MnPdGa₂ (P4/mmm) by MS-B86bl (remark: not the ground state) => total magnetic moment per atom 0.57 μB per atom
neptunium antimonide (P4/mmm) by GGA-PBEsol => total magnetic moment per atom 2.19 μB per atom
UFe₂Si₂ (I4/mmm), (001) plane strained biaxially by +0.75% by PBEsol+SOC (remark: doubtful: the run may have ended in a false, metastable or unconverged electronic or spin state) => total magnetic moment per atom 0.00 μB per atom
Co₄Au₅ (I4/mmm), collinear AFM, moments changing sign from one (001) plane to the next by GGA-PBEsol => total magnetic moment per atom 0.00 μB per atom
RhCoPtAl (Pmmm), magnetic configuration: parallel by r²SCAN (remark: doubtful: it relaxed to a cell whose proportions differ from the given one's by over 8%) => total magnetic moment per atom 0.67 μB per atom
MnFe₆ (C2/m), +1% [010] uniaxial strain by N12 (remark: not the ground state) => total magnetic moment per atom 0.57 μB per atom
MnFeCo₂Ni (Fmm2), (001) plane strained biaxially by -2.4% by r²SCAN => total magnetic moment per atom 1.74 μB per atom
LiFeBr₂I₂ (C2) by rSCAN => total magnetic moment per atom 0.00 μB per atom